DFT results

[DFT-r2SCAN] low-density a-InGaZnO4 (ρ = 5.53 g/cm³), Ga atom (neighbours O at 1.77, 1.77 and 1.80 Å; nearest metal In at 3.17 Å; 2.23 Å from the defect) at an O vacancy (charge +2; the missing O was bonded to 2 In, 1 Ga and 1 Zn; nearest metals Ga at 2.2 Å, In at 2.3 Å, In at 2.6 Å, Zn at 3.7 Å and Zn at 3.7 Å) (remark: such values missed their lab check; a learned potential made the glass; includes a lasting rearrangement of the glass): C_Q (e²qQ/h) of ⁷¹Ga = 64.4 MHz, EFG asymmetry parameter η = 0.10
[HSE06 on r²SCAN geometries] amorphous 1:3:2 indium-gallium-zinc oxide, Ga atom (bonded to 4 O; 3.61 Å from the defect) at an O vacancy holding one H (charge +1; as H on metal; the missing O was bonded to 1 In, 1 Ga and 2 Zn; nearest metals Ga at 1.8 Å, Zn at 1.9 Å, In at 2.4 Å, Zn at 2.6 Å and Ga at 3.6 Å) (remark: such values missed their lab check; a learned potential made the glass): C_Q (e²qQ/h) of ⁷¹Ga = 28.9 MHz